formula, system, functional, remark, ¹¹⁵In quadrupole coupling C_Q (eQV_zz/h) [MHz]
underdense amorphous InGaZnO4 of density 5.53 g/cm³, "In atom (bonded to 6 O; 3.89 Å from the defect) at an O vacancy (charge +2; the missing O was bonded to 2 In and 1 Zn; nearest metals In at 2.2 Å, In at 2.4 Å, Zn at 2.6 Å, Zn at 3.7 Å and Zn at 3.7 Å)", LAK on r2SCAN geometries, "such values missed their lab check, which had only other elements; a learned potential made the glass", -98